DFT results

- rock-salt SnSe [Fm-3m]: HSE06 with spin-orbit coupling inversion energy by HSE06 (negative if inverted) -0.56 eV, band gap by HSE06 with spin-orbit coupling 0.20 eV, topological band gap by HSE06 0.00 eV
- Tl₄SnTe₃ [I4/mcm, tetragonal]: HSE06 with spin-orbit coupling inversion energy by HSE06 (negative if inverted) 0.48 eV, band gap by HSE06 with spin-orbit coupling 0.09 eV, topological band gap by HSE06 0.00 eV
- rock-salt LaAs [Fm-3m]: HSE06 with spin-orbit coupling inversion energy by HSE06 (negative if inverted) 0.30 eV, band gap by HSE06 with spin-orbit coupling 0.00 eV, topological band gap by HSE06 0.00 eV
- ScTaS4 [P2/m]: HSE06 with spin-orbit coupling inversion energy by HSE06 (negative if inverted) 0.65 eV, band gap by HSE06 with spin-orbit coupling 0.53 eV, topological band gap by HSE06 0.00 eV